Within LDA, orthorhombic In$_{9}$Ga$_{2}$Sn (space group Pmmm) is found to have a density of electronic states g(E) within roughly 0.4 eV on either side of the Fermi level of 0.452 states/eV per atom.
Within PBEsol, the (100) surface of Cu5Sn (space group Cmmm) (3.8 Å film) is found to have a WF of 4.37 eV.
In experiments on LaCo12B6 (R-3m), the ordered moment is 0.55 μB (for Co, 2 K, 18g site, conical structure, neutron diffraction). Within PBEsol, rhombohedral LaCo$_{12}$B$_{6}$ (space group R$\bar{3}$m) is found to have a density of electronic states g(E) within roughly 0.4 eV on either side of the Fermi level of 0.870 states/eV per atom, a spin polarisation near the Fermi level of -18.28 % and a highest spin magnetic moment among all atomic sites of 0.809 Bohr magnetons.
the (10$\bar{1}$0) hexagonal Y$_{3}$IrPd$_{2}$Al$_{3}$ surface (space group P$\bar{6}$2m) (6.0 Å thick layer) was studied in r²SCAN, where its avg. NN distance r$_{NN}$ equals 2.665 angstrom, its separation of the film's two opposite outermost atomic planes equals 4.744 angstrom and its closest atom–atom distance equals 2.571 angstrom.
Within r²SCAN, cadmium incorporated on the gold sublattice (next to 7 Ag, 3 Au and 2 Sn) in monoclinic Au$_{5}$Ag$_{5}$Sn$_{2}$ (space group C2/m) (1 of 15 replaced) is found to have a lattice parameter a of 13.05 angstrom, a cell parameter along the b axis of 4.153 angstrom, a length of lattice vector c of 9.279 angstrom, an average distance from the dopant site to its 12 nearest neighbors of 2.967 angstrom and a change in cell volume per atom of 0.486 %.
A sheet of Bi2Sb4Se4Te5 (space group Cm) (1 layer) was studied in r2SCAN+D3(BJ) (remark: doubtful), where its E$_{vac}$ − E$_{VBM}$ equals 5.14 eV.
A neutral aluminum-on-lanthanum antisite in tetragonal La$_{2}$Cu$_{4}$AlSn$_{3}$ (space group P$\bar{4}$m2) (simulation box of 30 atoms) was studied in r²SCAN, where its average outward breathing displacement of the defect's nearest neighbours equals -0.007 angstrom and its largest host-atom relaxation distance equals 0.259 angstrom.
Within PBEsol, orthorhombic BaO$_{2}$ (barium peroxide) (space group Pnma) is found to have a median optical excitation energy of 9.178 eV.
Within r2SCAN+SOC, titanium incorporated on the aluminum sublattice in Zr$_{3}$AlC$_{2}$ MAX phase (space group P6$_{3}$/mmc) (1 of 6 replaced) (remark: doubtful: it includes the strain energy of another functional's geometry) is found to have a substitution energy of 1.64 eV.
Within HSE06, Y6Al2O (space group Fm-3m) is found to have a formation energy of -0.85 eV/atom.
the (110) tetragonal Ru$_{2}$RhNi$_{2}$Al$_{5}$ surface (space group P4mm) (4.2 Å thick layer) was studied in vdW-DF-C09, where its theoretical VBM–CBM gap equals 0.00 eV.
Within HSE06, Te substituting for Br in RbMgSbBr6 (space group P312) (16.7% Te) is found to have a theoretical HOMO-LUMO gap of 0.000 eV.
Within r2SCAN0, monoclinic MgHgPbGeAs$_{4}$ (space group C2) (remark: doubtful: it includes the strain energy of another functional's geometry) is found to have a mixing energy relative to MgHgPb$_{2}$As$_{4}$ and MgHgGe$_{2}$As$_{4}$ in the I$\bar{4}$ structure of 10.08 meV/atom.
Within DSH, a neutral copper interstitial in trigonal In$_{2}$Al$_{4}$P$_{5}$Sb (space group P3m1) (simulation box of 36 atoms) (remark: doubtful) is found to have a total spin magnetic moment of the cell of 0.500 Bohr magnetons and a highest spin magnetic moment among all atomic sites of 0.042 Bohr magnetons.
Within PBEsol+DMFT, RuCu6Ni2 (space group Immm) is found to have a largest persistent d-electron local moment in the paramagnet of 0.566 Bohr magnetons, a maximum instantaneous local moment of a d shell of 1.536 Bohr magnetons and a quasiparticle mass enhancement of 1.633.
Within PBEsol, the (110) tetragonal CrGeO$_{4}$ surface (space group I4$_{1}$md) (6.6 Å thick layer) is found to have a density of electronic states g(E) within roughly 0.2 eV on either side of the Fermi level of 0.322 states/eV per atom, a spin polarisation near the Fermi level of 100 % and a highest spin magnetic moment among all atomic sites of 2.082 Bohr magnetons.